Calculated properties

crystal & functional & remark & result \\
\hline
O/Al/Mg/Al(111) & HSE06 (free layers: 2, k points: 12, layers: 4) & a layer is far from its own lattice & O adatom adsorption energy (1/4 ML) -4.30 eV; ΔWF at 1/4 ML coverage -0.01 eV \\
O on Nb(110) under -2% strain & the mean of r2SCAN and BEEF-vdW & - & O adatom adsorption energy (1/4 ML) -4.65 eV; differential O adsorption energy from 1/4 to 1/2 ML -4.45 eV; ΔWF at 1/4 ML coverage -0.02 eV; ν(O–surface) at 1/4 ML coverage 473 cm-1; energy to exchange the top two layers with adsorbed oxygen 0.00 eV atom⁻¹ \\